Simulation summary

Compound & Space group & Case & Theory & Remark & Result \\
\hline
diffusion of the interstitial H along the coincidence interface of RuAl(110) with Ta-terminated WC-type TaN(0001) & - & near-coincidence 6:10 cell, rotated through 24.7°, TaN layer under 1.6% and -0.5% in-plane strain & RPBE & the same calculation in r2SCAN missed its lab check; an idealized interface & migration barrier along [001] 0.54 eV; migration barrier along [1-10] 0.54 eV; excess migration barrier over bulk for the easiest direction 0.35 eV; migration barrier in the easiest direction minus the bulk's, plus the segregation energy -0.07 eV \\
IrAl & Pm-3m & vacancy-assisted platinum migration, on the Al sublattice, in a pair with one Al vacancy & RPBE on r²SCAN geometries & not checked against measurements; an upper bound; activation energies built on it missed their lab check & migration barrier in all three dimensions 2.38 eV; energy of the highest solute–vacancy exchange transition state above the lowest-energy solute–vacancy pair 1.20 eV \\
niobium carbide & Fm-3m & vacancy-assisted manganese migration, on the C sublattice, in a pair with one C vacancy & DFT (r2SCAN) & not checked against measurements; activation energies built on it missed their lab check & migration barrier in all three dimensions 2.09 eV; energy of the highest solute–vacancy exchange transition state above the lowest-energy solute–vacancy pair 0.73 eV \\
diffusion of the pair of substitutional Cu and a vacancy on Si sites along the coincidence interface of tetragonal WSi2(110) with Ti-terminated TiN(111) & - & near-coincidence 4:9 cell, rotated through 0.2°, TiN layer under 1.2% and 0.4% in-plane strain & DFT (PBEsol) & the same calculation in r2SCAN missed its lab check; an idealized interface & migration barrier along [-111] 1.77 eV; in-plane hopping barrier perpendicular to [-111] 1.77 eV; excess migration barrier over bulk for the easiest direction 1.12 eV; migration barrier in the easiest direction minus the bulk's, plus the segregation energy 0.65 eV \\
Nb2N & P-31m & Pt migration by the interstitial mechanism & optB86b-vdW on r²SCAN geometries & not checked against measurements; a lower, disordered structure isn't counted & migration barrier within the (001) plane 0.82 eV; migration barrier in all three dimensions 1.94 eV; solution energy at the highest saddle point, relative to bulk Pt 6.29 eV \\
trinickel silicide & Pm-3m & vacancy-assisted osmium migration, on the Ni sublattice, in a pair with one Ni vacancy & DFT (r2SCAN) & not checked against measurements; activation energies built on it missed their lab check & migration barrier in all three dimensions 1.51 eV; energy of the highest solute–vacancy exchange transition state above the lowest-energy solute–vacancy pair 1.51 eV \\
Ni2Al3 & P-3m1 & vacancy-assisted cobalt migration, on the Al sublattice, in a pair with one Al vacancy & RPBE on r²SCAN geometries & not checked against measurements; an upper bound; activation energies built on it missed their lab check & migration barrier within the (001) plane 0.97 eV; E_m (3D), upper bound 1.14 eV; energy of the highest solute–vacancy exchange transition state above the lowest-energy solute–vacancy pair 0.94 eV \\
HfC & Fm-3m & Ag migration by the vacancy mechanism, on C's site, paired with a vacancy of C & RPBE on r²SCAN geometries & not checked against measurements; activation energies built on it missed their lab check & migration barrier in all three dimensions 3.57 eV; energy of the highest solute–vacancy exchange transition state above the lowest-energy solute–vacancy pair 2.13 eV \\
diffusion of the pair of substitutional S and a vacancy on Al sites along the coincidence interface of Al3Sc(111) with two sheets of graphene & - & commensurate 3:16 surface cells, θ = 30°, ε(graphene) = 1.8%, 1.8% & RPBE+D4 & the same calculation in r2SCAN missed its lab check; an idealized interface & migration barrier along [10-1] 1.56 eV; migration barrier along [-12-1] 1.56 eV; excess migration barrier over bulk for the easiest direction 0.17 eV; migration barrier in the easiest direction minus the bulk's, plus the segregation energy -1.96 eV \\
ditungsten carbide & P-31m & vacancy-assisted yttrium migration, on the W sublattice, in a pair with one W vacancy & RPBE on r²SCAN geometries & not checked against measurements; activation energies built on it missed their lab check & migration energy along [001] 3.12 eV; E_m (3D), upper bound 3.38 eV; energy of the highest solute–vacancy exchange transition state above the lowest-energy solute–vacancy pair 1.61 eV \\
rhodium silicide & Pnma & vacancy-assisted beryllium migration, Si sublattice, paired with V_Si, lattice parameters b < a < c & PBEsol on r²SCAN geometries & not checked against measurements; activation energies built on it missed their lab check & migration energy along [010] 0.83 eV; E_m (3D), upper bound 1.80 eV; energy of the highest solute–vacancy exchange transition state above the lowest-energy solute–vacancy pair 0.83 eV \\
diffusion of the pair of substitutional C and a vacancy on Si sites in bulk C11b WSi2 & - & - & DFT (r2SCAN) & not checked against measurements & E_m 1.73 eV \\
diffusion of the pair of substitutional Cl and a vacancy on N sites along the Σ7 (21-30) twin boundary in WC-type TaN & - & - & RPBE & not checked against measurements & migration barrier along [0001] 3.50 eV; migration barrier along [4-510] 5.82 eV \\
zinc-blende InP & F-43m & As migration by the vacancy mechanism, path: the lowest for long-range travel, on P's site, paired with a vacancy of P, charge -1 & DFT (r2SCAN) & - & migration energy 2.16 eV \\
TiC & Fm-3m & Cd migration by the vacancy mechanism, on C's site, paired with a vacancy of C & optB86b-vdW on r²SCAN geometries & not checked against measurements; activation energies built on it missed their lab check & migration barrier in all three dimensions 3.15 eV; energy of the highest solute–vacancy exchange transition state above the lowest-energy solute–vacancy pair 2.03 eV \\
hafnium diboride & P6/mmm & sodium interstitial migration & RPBE on r²SCAN geometries & not checked against measurements & migration barrier within the (001) plane 0.69 eV; migration barrier in all three dimensions 1.93 eV \\
diffusion of the pair of substitutional Ru and a vacancy on Ti sites in bulk C54 TiSi2 & - & - & DFT (r2SCAN) & not checked against measurements & E_m 4.21 eV \\
TiAlN2 & I41/amd & Rh migration by the interstitial mechanism, an ordered alloy & PBEsol on r²SCAN geometries & not checked against measurements & migration energy along [100] 1.73 eV; migration barrier in all three dimensions 1.86 eV; solution energy at the highest saddle point, relative to bulk Rh 10.00 eV \\
cubic scandium oxide & Ia-3 & argon interstitial migration, path: the lowest for long-range travel, charge 0 & DFT (r2SCAN) & not checked against measurements & migration energy 2.74 eV; migration volume ΔV_m = ∂E_m/∂P 1.3 Å^3; dE_m/dε for in-plane biaxial strain, (001) plane (ε > 0 in tension, min. over orientations) -96 meV/%; highest slope of migration energy vs. tensile biaxial strain in the (001) plane among hop orientations 88 meV/%; lowest (signed) strain coefficient of the migration energy among orientations, under uniaxial tension along [110] -82 meV/%; upper limit over orientations of the slope of hopping barrier versus tensile strain, uniaxial loading along [110] 101 meV/% \\
RuSi & Pm-3m & K migration by the vacancy mechanism, on Si's site, paired with a vacancy of Si & PBEsol on r²SCAN geometries & not checked against measurements; activation energies built on it missed their lab check & migration barrier in all three dimensions 1.72 eV; energy of the highest solute–vacancy exchange transition state above the lowest-energy solute–vacancy pair 1.34 eV \\
OsAl & Pm-3m & vacancy-assisted silicon migration, on the Al sublattice, in a pair with one Al vacancy & RPBE on r²SCAN geometries & not checked against measurements; an upper bound; activation energies built on it missed their lab check & migration barrier in all three dimensions 3.44 eV; energy of the highest solute–vacancy exchange transition state above the lowest-energy solute–vacancy pair 3.00 eV \\
diffusion of the pair of substitutional Ta and a vacancy on Si sites along the (114)[1-10] symmetric tilt grain boundary in C11b MoSi2 & - & - & DFT (PBEsol) & not checked against measurements; may depend on the cell's width & migration barrier along [1-10] 2.89 eV; excess migration barrier over bulk for the easiest direction 1.65 eV \\
diffusion of the Si vacancy along the coincidence interface of C54 TiSi2(001) with N-terminated wurtzite AlN(000-1) & - & 4:9 commensurate surface cells, twist angle 0.1°, in-plane strains of 2.5% and 1.9% in AlN, axes chosen so that a < b < c & DFT (r2SCAN) & this method missed its lab check; an idealized interface & migration barrier along [110] 1.33 eV; in-plane hopping barrier perpendicular to [110] 1.33 eV; excess migration barrier over bulk for the easiest direction 0.94 eV; migration barrier in the easiest direction minus the bulk's, plus the segregation energy -1.16 eV \\
TaC & Fm-3m & Bi migration by the vacancy mechanism, on C's site, paired with a vacancy of C & PBEsol on r²SCAN geometries & not checked against measurements; activation energies built on it missed their lab check & migration barrier in all three dimensions 4.05 eV; energy of the highest solute–vacancy exchange transition state above the lowest-energy solute–vacancy pair 3.76 eV \\
α-beryllium oxide & - & silver interstitial migration, path: the lowest for long-range travel within one plane, charge 0 & hybrid DFT (HSE06) & not checked against measurements & migration energy 1.61 eV \\
Ta4N3 & I4/mmm & titanium interstitial migration, rock-salt (B1) derivative with ordered vacancies & DFT (r2SCAN) & not checked against measurements; the ideal crystal is unstable in this method & migration barrier within the (001) plane 2.62 eV; migration barrier in all three dimensions 2.64 eV; solution energy at the highest saddle point, relative to bulk Ti 9.50 eV \\
CoSi2 & Fm-3m & Cd migration by the interstitial mechanism & RPBE on r²SCAN geometries & not checked against measurements & migration barrier in all three dimensions 2.46 eV; solution energy at the highest saddle point, relative to bulk Cd 5.72 eV \\
dimolybdenum nitride & I41/amd & lithium interstitial migration & optB86b-vdW on r²SCAN geometries & not checked against measurements; the host's order may not be its lowest; the perfect host can distort, which makes this less sure & migration barrier in all three dimensions 0.10 eV; solution energy at the highest saddle point, relative to bulk Li 3.27 eV \\
nickel disilicide & Fm-3m & vacancy-assisted molybdenum migration, on the Ni sublattice, in a pair with one Ni vacancy & optB86b-vdW on r²SCAN geometries & not checked against measurements; an upper bound; activation energies built on it missed their lab check & migration barrier in all three dimensions 2.76 eV; energy of the highest solute–vacancy exchange transition state above the lowest-energy solute–vacancy pair 2.70 eV \\
rhodium & Fm-3m & vacancy-assisted calcium migration, on the Rh sublattice, in a pair with one Rh vacancy & optB86b-vdW on r²SCAN geometries & not checked against measurements & migration barrier in all three dimensions 1.82 eV; energy of the highest solute–vacancy exchange transition state above the lowest-energy solute–vacancy pair 0.33 eV; impurity–vacancy binding energy (positive if attractive) 0.48 eV \\